| Formula | Symmetry | System | Method | Filled surface states above valence top [eV] | Tensile surface stress averaged over directions [N/m] |
|---|---|---|---|---|---|
| AgSnVO5 | C2/c | (11-2) surface, ending in O over O and AgVO | DFT-r2SCAN | 0.41 | 0.7 |